Calculated properties

crystal	space group	theory	rms displacement of O along c at 298 K [Å]	r.m.s. amplitude of thermal vibration of O transverse to the c-axis at T = 298 K [Å]
Ga5Ac3PbO14	P321, trigonal	r2SCAN meta-GGA	0.096	0.107